Within an independent-particle absorption spectrum (r2SCAN, shifted to HSE06's gap), BaZnBr4 (space group I41/a) (gap: HSE06, wavelength: 589, thickness: 500) is found to have a computed optical absorption edge minus bandgap of 0.04 eV, a refractive index at 589 nm of 1.88 and a birefringence Δn at 589 nm of 0.013.
Ruddlesden-Popper SrLa2Al2O7 (space group I4/mmm) (gap: HSE06, wavelength: 589, thickness: 500) was studied in an independent-particle absorption spectrum (r2SCAN, shifted to HSE06's gap), where its computed optical absorption edge minus bandgap equals 1.12 eV, its spread in the absorption edge across light polarizations equals 0.86 eV, its α(589 nm) equals 0.00 per μm, its photovoltaic efficiency limit for an absorber thickness of 500 nm equals 0.0 %, its refractive index at 589 nm equals 1.98 and its birefringence Δn at 589 nm equals 0.026.
sodium bismuthate (space group Cmcm) (gap: HSE06, wavelength: 589, thickness: 500) was studied in an independent-particle absorption spectrum (r2SCAN, shifted to HSE06's gap), where its computed optical absorption edge minus bandgap equals 0.25 eV, its refractive index at 589 nm equals 2.41 and its birefringence Δn at 589 nm equals 0.248.
Within an independent-particle absorption spectrum (r2SCAN, shifted to HSE06's gap), HfSi2PoO8 (space group I-4m2) (gap: HSE06, wavelength: 589, thickness: 500) is found to have a computed optical absorption edge minus bandgap of 0.02 eV, a spread in the absorption edge across light polarizations of 0.47 eV, an α(589 nm) of 0.00 per μm, a photovoltaic efficiency limit for an absorber thickness of 500 nm of 0.0 %, a refractive index at 589 nm of 2.04 and a birefringence Δn at 589 nm of 0.052.
Within an independent-particle absorption spectrum (r2SCAN, shifted to HSE06's gap), Mg2Au3PaO6 (magnesium gold protactinium oxide) (space group C2/m) (gap: HSE06, wavelength: 589, thickness: 500) is found to have a computed optical absorption edge minus bandgap of 0.03 eV, a refractive index at 589 nm of 2.51 and a birefringence Δn at 589 nm of 0.258.